First-principles data

r²SCAN gives MgHg6Te7 in R3m (+1.6% uniaxial strain along [0001], other dimensions held) a lowest zone-centre optic mode frequency (negative when imaginary) of 13.26 cm-1.
GGA-PBEsol gives bismuth antimonide in R3m a lowest zone-centre optic mode frequency (negative when imaginary) of 80.31 cm-1.
PET-OMat-S (machine-learned potential) predicts that Nb$_{2}$IrCo$_{3}$ in R$\bar{3}$m has a lowest zone-centre optic mode frequency (negative when imaginary) of -64.99 cm-1.
GGA-PBEsol predicts that W$_{3}$Ir in Pm$\bar{3}$n has a lowest zone-centre optic mode frequency (negative when imaginary) of 88.26 cm-1.
r²SCAN predicts that PbTi2O5 in C2 (on the lattice of BaTi2O5) has a lowest zone-centre optic mode frequency (negative when imaginary) of -45.31 cm-1.
r²SCAN gives AgPN2 in I-42d a lowest zone-centre optic mode frequency (negative when imaginary) of 98.48 cm-1.
GGA-PBEsol predicts that BaGa$_{4}$Zn$_{3}$ in P4/mmm has a lowest zone-centre optic mode frequency (negative when imaginary) of 31.06 cm-1, a phonon-limited basal-plane resistivity at 300 K of 19.20 μΩ·cm, a 300 K lattice-scattering resistivity along c of 62.75 μΩ·cm, an electron-phonon mass enhancement parameter λ of 0.652 and a conduction-electron mean free path at 300 K of 6.200 nm.
GGA-PBEsol predicts that MgZn$_{3}$S$_{2}$Se$_{2}$ in Amm2 has a lowest zone-centre optic mode frequency (negative when imaginary) of 55.67 cm-1, a directionally averaged lattice thermal conductivity κ$_{L}$ at 300 K of 11.14 W/(m·K) and an isotopically pure lattice thermal conductivity κ$_{pure}$ at 300 K, averaged over x, y and z of 11.59 W/(m·K).
GGA-PBEsol gives gallium nitride in R3m a lowest zone-centre optic mode frequency (negative when imaginary) of 87.02 cm-1, a directionally averaged lattice thermal conductivity κ$_{L}$ at 300 K of 157.5 W/(m·K), a lattice thermal conductivity perpendicular to the c axis at 300 K of 170.5 W/(m·K) and an isotopically pure lattice thermal conductivity κ$_{pure}$ at 300 K, averaged over x, y and z of 209.6 W/(m·K). In the lab, GaN (P63mc) shows a thermal conductivity of 2 W/(cm K) (approximate) and a thermal conductivity of 2 W/(cm K) (single crystal, 1e+18 carriers per cm³, in the basal plane, 298 K, n-type, laser flash).
GGA-PBEsol predicts that KBeP in P-6m2 has a lowest zone-centre optic mode frequency (negative when imaginary) of 129.1 cm-1.
HSE12 gives NaAlSiSe$_{4}$ in I$\bar{4}$ a lowest zone-centre optic mode frequency (negative when imaginary) of 63.79 cm-1.
GGA-PBEsol gives PbCd$_{2}$Se$_{3}$ in Imm2 a lowest zone-centre optic mode frequency (negative when imaginary) of 20.86 cm-1, an ε$_{∞}$ (isotropic average) of 7.669 and a directionally averaged long-wavelength refractive index of 2.769.
r²SCAN predicts that HfNiP in P$\bar{6}$m2 has a lowest zone-centre optic mode frequency (negative when imaginary) of 132.5 cm-1.
HSE06+D3(BJ) predicts that Mo2S2SeTe in Cm (-2% biaxial strain in the (100) plane) has a lowest zone-centre optic mode frequency (negative when imaginary) of 121.6 cm-1.
SevenNet-0 (machine-learned potential) predicts that NaCaCO3F in P-6m2 has a lowest zone-centre optic mode frequency (negative when imaginary) of -72.89 cm-1.
r²SCAN gives CsTlO$_{2}$ in R3m a lowest zone-centre optic mode frequency (negative when imaginary) of 50.79 cm-1, a directionally averaged lattice thermal conductivity κ$_{L}$ at 300 K of 3.403 W/(m·K), a lattice thermal conductivity perpendicular to the c axis at 300 K of 3.850 W/(m·K), a lattice thermal conductivity in the c direction at 300 K of 2.509 W/(m·K) and an isotopically pure lattice thermal conductivity κ$_{pure}$ at 300 K, averaged over x, y and z of 3.404 W/(m·K).
PET-MAD-S 1.6 (machine-learned potential) gives LaYPtGe in Amm2 a lowest zone-centre optic mode frequency (negative when imaginary) of 59.10 cm-1.
HSE predicts that CdZn$_{4}$S$_{2}$Te$_{3}$ in R3m (-1.6% biaxial strain in the (10-10) plane) has a lowest zone-centre optic mode frequency (negative when imaginary) of 27.94 cm-1.
r²SCAN gives SrCa4CdSe6 in C2/m a lowest zone-centre optic mode frequency (negative when imaginary) of 54.23 cm-1.
HSE gives YZn$_{2}$Ga$_{2}$ in I4/mmm a lowest zone-centre optic mode frequency (negative when imaginary) of 78.73 cm-1.
HSE predicts that Hf$_{2}$GaC in R$\bar{3}$m has a lowest zone-centre optic mode frequency (negative when imaginary) of 117.3 cm-1.
HSE06+D3(BJ) predicts that Sc$_{2}$Cl$_{2}$I$_{3}$Br in P1 has a lowest zone-centre optic mode frequency (negative when imaginary) of 47.40 cm-1.
GGA-PBEsol predicts that Ba$_{2}$Cd$_{2}$As$_{2}$O in I4/mmm (on the lattice of Ba2Mg2As2O) has a lowest zone-centre optic mode frequency (negative when imaginary) of 52.10 cm-1.
HSE gives NiCuSb$_{2}$ in P$\bar{3}$m1 (-1% biaxial strain in the (11-20) plane) a lowest zone-centre optic mode frequency (negative when imaginary) of 111.6 cm-1.
PET-OMat-S (machine-learned potential) predicts that NiSn$_{2}$ in I4/mcm has a lowest zone-centre optic mode frequency (negative when imaginary) of 75.66 cm-1.
r²SCAN gives YNi$_{4}$Ga in Cmmm (on the lattice of YNi4Si) a lowest zone-centre optic mode frequency (negative when imaginary) of 113.2 cm-1.
HISS predicts that Y$_{2}$AgAuTe in P$\bar{6}$m2 (at 6 GPa) has a lowest zone-centre optic mode frequency (negative when imaginary) of 63.03 cm-1.
GGA-PBEsol predicts that Mg$_{3}$Hf$_{3}$NiPd$_{5}$ in Cmm2 has a lowest zone-centre optic mode frequency (negative when imaginary) of 62.10 cm-1.
GGA-PBEsol gives Mo$_{6}$B$_{3}$C in Amm2 (-1% biaxial strain in the (001) plane) a lowest zone-centre optic mode frequency (negative when imaginary) of 137.2 cm-1.
r²SCAN gives CaCu$_{2}$Sn$_{2}$ in C2/m (-1.5% uniaxial strain along [001]) a lowest zone-centre optic mode frequency (negative when imaginary) of 94.25 cm-1.
r²SCAN gives MgCd$_{3}$SeTe$_{3}$ in R3m (+2.4% shear strain between [11-20] and [0001]) a lowest zone-centre optic mode frequency (negative when imaginary) of 24.08 cm-1.
PET-OMat-S (machine-learned potential) gives In2Ga3AsP4 in Imm2 a lowest zone-centre optic mode frequency (negative when imaginary) of 49.94 cm-1, a directionally averaged lattice thermal conductivity κ$_{L}$ at 300 K of 21.27 W/(m·K) and an isotopically pure lattice thermal conductivity κ$_{pure}$ at 300 K, averaged over x, y and z of 21.59 W/(m·K).